Computed values

K2PdCl4 (100)/GaAs (111)A, fit 2 by r2SCAN+rVV10 with HSE06 band edges → valence offset (film less substrate) -2.38 eV, conduction offset (film less substrate) -0.641 eV
Mg2V2O7 (001)/CsH (111) by r2SCAN+rVV10 with HSE06 band edges → valence offset (film less substrate) -3.40 eV, conduction offset (film less substrate) -2.40 eV
Gd2Ti2O7 (110)/CuGaS2 (110) by r2SCAN+rVV10 with HSE06 band edges (remark: 4f levels left out) → valence offset (film less substrate) -2.39 eV, conduction offset (film less substrate) -0.0835 eV
F-43m CdS(110) on Pm-3m K3AuO(110) by r2SCAN+rVV10 with HSE06 band edges → valence offset (film less substrate) -1.42 eV, conduction offset (film less substrate) -0.722 eV
CsCuO (110)/WSe2 (0001) by r2SCAN+rVV10 with HSE06 band edges → valence offset (film less substrate) 0.782 eV, conduction offset (film less substrate) 1.55 eV
YNiSb (110)/ThNiSn (110) by r2SCAN+rVV10 with HSE06 band edges → valence offset (film less substrate) -0.0197 eV, conduction offset (film less substrate) 0.149 eV
monoclinic HfZrO4 (001) [ferroelectric hafnia (100)]/TaON (100) by r2SCAN+rVV10 with HSE06 band edges → valence offset (film less substrate) -1.43 eV, conduction offset (film less substrate) 1.21 eV
P63mc MgTe(11-20) on I-4 Cu2ZnSnS4(001) by r2SCAN+rVV10 with HSE06 band edges → valence offset (film less substrate) 0.374 eV, conduction offset (film less substrate) 2.16 eV
InF3 (0001)/SiO2 (101) (I-42d) by r2SCAN+rVV10 with HSE06 band edges → valence offset (film less substrate) -2.40 eV, conduction offset (film less substrate) -3.79 eV
Cu2O (110)/Cs2SnCl6 (110) by r2SCAN+rVV10 with HSE06 band edges → valence offset (film less substrate) 1.95 eV, conduction offset (film less substrate) -0.0217 eV
ScTaO4 (110)/Lu2O3 (110) by r2SCAN+rVV10 with HSE06 band edges → valence offset (film less substrate) -0.241 eV, conduction offset (film less substrate) -0.164 eV
MgTe (11-20)/tetragonal PbTiO3 (100) by r2SCAN+rVV10 with HSE06 band edges → valence offset (film less substrate) 1.67 eV, conduction offset (film less substrate) 1.93 eV
BeSe (110)/cubic GeTe (110) by r2SCAN+rVV10 with HSE06 band edges → valence offset (film less substrate) -1.88 eV, conduction offset (film less substrate) 1.18 eV
F-43m CdTe(111)B on R3m MoS2(0001) by r2SCAN+rVV10 with HSE06 band edges → valence offset (film less substrate) 0.615 eV, conduction offset (film less substrate) 0.496 eV
P4/nmm LaCuOS(102) on P-4m2 AlGaAs2(100) [zincblende (110)] by r2SCAN+rVV10 with HSE06 band edges → valence offset (film less substrate) -0.495 eV, conduction offset (film less substrate) 0.612 eV
Ba2MgWO6 (100)/CaS (100) by r2SCAN+rVV10 with HSE06 band edges → valence offset (film less substrate) -2.06 eV, conduction offset (film less substrate) -1.17 eV